Ni₅Ge (space group C2/m)
functional: AM05
calculated bandgap: 0.00 eV

NiPd₂Sc₃ (space group P4/mmm)
functional: HSE03
calculated bandgap: 0.00 eV

Rb3KS2 (space group P-4m2)
functional: PBEsol
V/N: 36.6 A^3/atom

ZnHfTi₂ (space group I4/mmm), at the lattice parameters of Ti₂NbZn
functional: HSE06
calculated bandgap: 0.00 eV

PbCdCu₂S₂Se₂ (space group C2), shear strain of +3.6% between the [010] and [100] directions
functional: r2SCAN
density of states within about 0.2 eV of the Fermi energy: 0.225 states/eV per atom
E(ε) − E(0): 2.596 meV atom⁻¹
tangential stress: 0.970 GPa

SrRuP (space group P4/nmm), -2.4% biaxial strain in the (001) plane
functional: TM
density of states within about 0.2 eV of the Fermi energy: 0.546 states/eV per atom
average in-plane normal stress (+ tensile, − compressive): -4.355 GPa

BeO (space group I4/m), +4.5% biaxial strain in the (001) plane, other dimensions held
functional: PBEsol+D3(BJ)
calculated lowest direct bandgap: 5.829 eV
observed: unstrained BeO (P63mc): band gap = 10.6 eV

RuTiCN (space group Amm2)
functional: PBEsol
ΔHf: -0.37 eV atom⁻¹